4H-SiC, substitutional Mn on the Si site (MnSi), 4H polytype, charge 0, spin 3/2, on the hexagonal site of Si, about C3v symmetry, nucleus: Mn with 4 C at 1.96 to 2.00 Å, part of the defect and with the most spin
functional: r²SCAN on HSE06 geometries
remark: transition-metal guests' couplings missed their lab check; may be spin-contaminated; the orbital term is left out, and may be large
isotropic ⁵⁵Mn hyperfine coupling a: -33.4 MHz
axial ⁵⁵Mn hyperfine coupling b (A∥ = a + 2b): 29.6 MHz

diamond cubic Si (Fd-3m, No. 227), Mn interstitial (Mn_{i}), charge +1, spin 2, about C3v symmetry, nucleus: Mn with 10 Si at 2.40 to 2.78 Å, part of the defect and with the most spin
functional: PBEsol on HSE06 geometries
remark: transition-metal guests' couplings missed their lab check; the orbital term is left out, and may be large
isotropic ⁵⁵Mn hyperfine coupling a: -79.2 MHz
axial ⁵⁵Mn hyperfine coupling b (A∥ = a + 2b): -10.5 MHz